First-principles data

1. Sr₃CoC₃PN₂ (Pm): r2SCAN+rVV10 formation enthalpy -0.61 eV atom⁻¹
2. Ga₃AlP₄ (P1̄): r2SCAN meta-GGA a 3.850 Å, lattice constant b 6.660 Å, unit-cell edge length c 13.01 Å
3. Ca₃Ni₂Ga₃ (C2/m), (010) slab, t_film = 8.2 Å: DFT (PBEsol) theoretical electronic band gap 0.00 eV
4. NbV₅W₄ (P4/mmm), (110) slab, t_film = 4.3 Å: DFT (PBEsol) DOS near EF (about ±0.2 eV) 1.563 states/eV per atom
5. Co₇Pd₄Ni₃ (P3m1), Pd-site Pt (site 4 of 4), x_Pt = 8.33%: r2SCAN meta-GGA (remark: doubtful: differences from other cells or methods may come from unequal k-meshes, smearings or other settings) net μ_spin per cell 49.32 μB
6. Ag₅Cu₃ (I4mm): HSE06 hybrid DFT theoretical electronic band gap 0.00 eV
7. AgPbI₃ (Cmc2₁): r2SCAN+D3(BJ) CBM effective mass 0.52 m_e
8. CdSnAsSb (R3m), In substituting for Cd, 1 in 7: HSE06 hybrid DFT (remark: doubtful) ΔE_sub 0.06 eV
9. Fe₂PtPdNi₂ (P4/mmm): WC (remark: doubtful: it includes the strain energy of another functional's geometry) formation enthalpy -0.05 eV atom⁻¹
10. InAl₄As₃Sb₂ (Imm2): HSE06 hybrid DFT theoretical electronic band gap 1.61 eV
11. HfTi₅N₄ (P1̄), N-site C (next to 1 Hf and 5 Ti), 1 of 12 replaced: DFT (PBEsol) DOS near EF (about ±0.4 eV) 0.539 states/eV per atom
12. Sc₇As₂Te₂ (Imm2), neutral Te vacancy (8-fold site), 33 atoms per supercell: HSE03 (remark: doubtful: the average over energy may be far from the value at the Fermi level itself, and can even change the other way) DOS near EF (about ±0.4 eV) 0.682 states/eV per atom
13. Ti₅Ge₃N (P6₃/mcm), neutral N antisite on the Ge site, 36 atoms per supercell: HSE06 hybrid DFT DOS near EF (about ±0.4 eV) 0.415 states/eV per atom
14. Hf3TaFe4 (P4/mmm), (110) surface, 10.9 Å film: PET-OMat-S (machine-learned potential) surface energy σ 2.09 J/m2
15. B2 ScCo, Sc-site Ti, 1 of 16 replaced: r2SCAN meta-GGA (remark: doubtful) a 3.124 Å, average bond length at the dopant site (8 nearest neighbors) 2.627 Å, per-atom volume change ΔV/V0 -0.803 %
16. La₄InGa₂ (R3̄m), (101̄1) slab, t_film = 8.9 Å: DFT (PBEsol) WF 2.99 eV
17. HgBi₂ (P3̄m1), (0001) slab, t_film = 10.7 Å: v2-sregTM WF 4.30 eV
18. Ti₂MoSb (P4/mmm), (110) slab, t_film = 7.2 Å: optB88-vdW DOS near EF (about ±0.2 eV) 0.963 states/eV per atom
19. LaH₂Cl (R3̄m): rVV10 (remark: without LO-TO splitting) highest phonon wavenumber at q = 0 (without LO–TO splitting) 1111 cm^-1
20. SnTe₂ (P3̄m1), neutral Te vacancy, Te-rich environment, 27 atoms per supercell: DFT (PBEsol) (remark: doubtful) ΔEf 0.37 eV
21. AgCN₄H₄ (P1̄), Ag-site Cd, 1 of 4 replaced: DD-r2SCANH theoretical largest Eg near the Fermi energy 2.141 eV, theoretical E_gap (HOMO-LUMO) 2.084 eV, net μ_spin per cell 1 μB, largest local magnetic moment (spin contribution) 0.177 μB
22. RuNiGeSi (P21), (100) surface, 9.3 Å film: r2SCAN meta-GGA WF 4.37 eV
23. V₄Au₂CN (P3̄m1), (101̄0) slab, t_film = 7.6 Å: DFT (PBEsol) surface energy σ 2.70 J/m2
24. InGa₂AlP₄ (Amm2), neutral P antisite on the Ga site (site 1 of 2), 32-atom cell, chemical potentials of the pure elements: MACE-MPA-0 (machine-learned potential) ΔEf 2.11 eV
25. La6ZnIn (I4/mmm), (100) surface, 7.9 Å film: r2SCAN meta-GGA WF 2.92 eV
26. InGaAlN3 (P63mc), neutral In-on-Al antisite, 48-atom cell: TM theoretical largest Eg near the Fermi energy 0.873 eV, theoretical E_gap (HOMO-LUMO) 0.873 eV
27. Te₆AsP₇ (Pm): rev-vdW-DF2 theoretical electronic band gap 0.00 eV
28. VPd₆Au₂ (C2/m): r2SCAN meta-GGA total magnetic moment per atom 0.19 μB per atom
29. Ti4GaGeN2 (P-6m2), Sn substituting for Ga, 1 in 4: HSE06 hybrid DFT DOS near EF (about ±0.4 eV) 0.367 states/eV per atom
30. MgZn₆S₇ (R3m), neutral Zn vacancy (site 3 of 6), 42-atom cell, chemical potentials of the pure elements: r2SCAN meta-GGA ΔEf 4.70 eV
31. TiCoGe (P31m), Pd substituting for Ge (next to 3 Co and 6 Ti), 1 in 9: DFT-LDA DOS near EF (about ±0.4 eV) 0.871 states/eV per atom, spin polarisation of the electronic states near the Fermi level -2.47 %, net μ_spin per cell 4.599 μB, largest local magnetic moment (spin contribution) 0.882 μB
32. γ-CuMoO₄, Cu-site Cr (site 2 of 3), 1 of 6 replaced: DFT (PBEsol) (remark: doubtful: the cell isn't fully relaxed) net μ_spin per cell 5 μB, largest local magnetic moment (spin contribution) 2.210 μB